Task: estimate the SevenNet-l3i5 (machine-learned potential) result for TiVO4 in P2_1/m, #11.
Answer: frequency of the lowest Γ-point optical mode (negative values denote imaginary frequencies) 27.22 cm^-1

Q: What does PET-MAD-S 1.6 (machine-learned potential) give for Rh5AgIn4 in P4/mmm, #123?
A: The frequency of the lowest Γ-point optical mode (negative values denote imaginary frequencies) is 54.83 cm^-1.

Q: What does PBEsol give for TiNbMo4Ru2 in R-3m, #166?
A: The frequency of the lowest Γ-point optical mode (negative values denote imaginary frequencies) is 98.53 cm^-1.

Q: What does PBEsol give for Zr3CoAl3Sn2 in P-62m, #189?
A: The frequency of the lowest Γ-point optical mode (negative values denote imaginary frequencies) is 105.7 cm^-1.

Task: estimate the PBEsol result for VCrFeSi in F-43m.
Answer: frequency of the lowest Γ-point optical mode (negative values denote imaginary frequencies) 227.9 cm^-1

Q: What does PBEsol give for RuBiO4 in P2_1/c, #14?
A: The frequency of the lowest Γ-point optical mode (negative values denote imaginary frequencies) is 52.87 cm^-1.

Task: estimate the PBEsol result for NbAlC in P4/nmm, #129.
Answer: frequency of the lowest Γ-point optical mode (negative values denote imaginary frequencies) 123.8 cm^-1

Q: What does MACE-MPA-0 (machine-learned potential) give for Rh4Ni in R-3m, #166?
A: The frequency of the lowest Γ-point optical mode (negative values denote imaginary frequencies) is 80.44 cm^-1.

Q: What does PBEsol give for Sc3RhIn3Sn2 in P-62m?
A: The frequency of the lowest Γ-point optical mode (negative values denote imaginary frequencies) is 71.55 cm^-1.

Q: What does PBEsol give for Pd8Cu3 in C2/m, #12?
A: The frequency of the lowest Γ-point optical mode (negative values denote imaginary frequencies) is 67.92 cm^-1.

Task: estimate the PBEsol result for Na2CdGeO4 in I-4, #82.
Answer: frequency of the lowest Γ-point optical mode (negative values denote imaginary frequencies) 123.6 cm^-1

Task: estimate the PET-MAD-S 1.6+D3(BJ) (machine-learned potential) result for CdHg2S3 in Cc.
Answer: frequency of the lowest Γ-point optical mode (negative values denote imaginary frequencies) 15.56 cm^-1

Q: What does r2SCAN give for VMn2As in Fm-3m, #225?
A: The frequency of the lowest Γ-point optical mode (negative values denote imaginary frequencies) is 203.0 cm^-1.

Task: estimate the PBEsol result for antimony oxysulfide (Sb2OS2) in Cmc2_1, #36.
Answer: frequency of the lowest Γ-point optical mode (negative values denote imaginary frequencies) 51.88 cm^-1

Q: What does PBEsol give for Sr2Sc2Bi2S in I4/mmm, #139?
A: The frequency of the lowest Γ-point optical mode (negative values denote imaginary frequencies) is 50.08 cm^-1.

Q: What does PBEsol give for La2Cu2Ga in Immm, #71?
A: The frequency of the lowest Γ-point optical mode (negative values denote imaginary frequencies) is 58.69 cm^-1.

Task: estimate the PBEsol result for Hf3Zr3AuSb2 in P-62m.
Answer: frequency of the lowest Γ-point optical mode (negative values denote imaginary frequencies) 85.68 cm^-1

Task: estimate the PBEsol result for Pt7Cu4 in P-1.
Answer: frequency of the lowest Γ-point optical mode (negative values denote imaginary frequencies) 65.80 cm^-1

Task: estimate the MACE-MPA-0 (machine-learned potential) result for MoCo2Pt in I-4m2, #119.
Answer: frequency of the lowest Γ-point optical mode (negative values denote imaginary frequencies) 111.8 cm^-1

Q: What does PBEsol give for BaSiSe3 in C2/m?
A: The frequency of the lowest Γ-point optical mode (negative values denote imaginary frequencies) is 33.42 cm^-1.

Q: What does PET-OMat-S (machine-learned potential) give for MgCd3HgTe5 in Cm, #8?
A: The frequency of the lowest Γ-point optical mode (negative values denote imaginary frequencies) is 22.86 cm^-1.

Q: What does PBEsol give for MgAuSb in F-43m, #216?
A: The frequency of the lowest Γ-point optical mode (negative values denote imaginary frequencies) is 123.4 cm^-1.

Task: estimate the PET-MAD-S 1.6 (machine-learned potential) result for RhAu3Cu4 in C2/m, #12.
Answer: frequency of the lowest Γ-point optical mode (negative values denote imaginary frequencies) 67.68 cm^-1

Task: estimate the PBEsol result for Au2CuZn4 in R-3m, #166.
Answer: frequency of the lowest Γ-point optical mode (negative values denote imaginary frequencies) 27.00 cm^-1

Task: estimate the MACE-MPA-0 (machine-learned potential) result for KNaPH in P3m1, #156.
Answer: frequency of the lowest Γ-point optical mode (negative values denote imaginary frequencies) 79.11 cm^-1

Q: What does PBEsol give for BaAlSnH in P3m1, #156?
A: The frequency of the lowest Γ-point optical mode (negative values denote imaginary frequencies) is 101.5 cm^-1.

Q: What does PET-OMat-S (machine-learned potential) give for B2NP in P-4m2, #115?
A: The frequency of the lowest Γ-point optical mode (negative values denote imaginary frequencies) is 253.8 cm^-1.

Task: estimate the PET-OMAD-S (machine-learned potential) result for YRh4Ge2 in P4_2/mnm, #136.
Answer: frequency of the lowest Γ-point optical mode (negative values denote imaginary frequencies) 82.31 cm^-1

Task: estimate the PET-MAD-S 1.6+D3(BJ) (machine-learned potential) result for Hf3TiS5Se3 in Cm.
Answer: frequency of the lowest Γ-point optical mode (negative values denote imaginary frequencies) 57.43 cm^-1

Q: What does PBEsol give for CoPt4 in I4/m, #87?
A: The frequency of the lowest Γ-point optical mode (negative values denote imaginary frequencies) is 106.2 cm^-1.

Task: estimate the PBEsol result for LaYAgCu in F-43m.
Answer: frequency of the lowest Γ-point optical mode (negative values denote imaginary frequencies) 60.79 cm^-1

Task: estimate the PBEsol result for LaPdIn4 in Cmcm, #63.
Answer: frequency of the lowest Γ-point optical mode (negative values denote imaginary frequencies) 44.46 cm^-1